Simulation summary

According to PBE0-D3(BJ) on r2SCAN+rVV10 geometries, one Kr atom in porous OSG (SiCOH) with CH3/Si = 2/3 (Si27C18O45H54 cell) (lowest-energy site in one cell, centered 2.85 Å from the nearest atom of the pristine glass, shortest contact Kr–H 3.07 Å) (remark: not checked against measurements; the glass is a bond-switching model) has a dissolution energy (referenced to the free gas, negative if favorable) of -0.26 eV.
According to transition-state theory on r2SCAN+rVV10, the reaction [C2F3O2]* + Ru(tmm)(CO)3 → [C2F3O2]Ru(tmm)(CO)2* + CO (Ru(tmm)(CO)3 = tricarbonyl(trimethylenemethane)ruthenium) at a full inhibitor layer of CF3COOH (bound by CF3COOH + NH2* → C2O2F3* + NH3; 3.4 per nm²) on a-Si3N4 with 4.3 NH2/nm² and 4.3 NH/nm² (1.16 nm² slab cell, gas phase at 10 Pa) (remark: not checked against measurements; an unconfirmed saddle; its edge-sharing tetrahedra may be unusually reactive; one patch of a glass that a learned potential made; the slab has a lower form; with estimated vibrations) has an Arrhenius activation energy for reaction from the adsorbed state (250 °C) of 1.79 eV, a base-10 logarithm of the Arrhenius A factor for reaction from the adsorbed precursor state in s⁻¹ at 250 °C of 13.5, a log10(k/s⁻¹) from the adsorbed state at 250 °C of -3.8, a log10 of the back-reaction rate constant in s⁻¹ at 250 °C of 10.6 and a log10 of the reactive uptake coefficient at 250 °C of -16.6.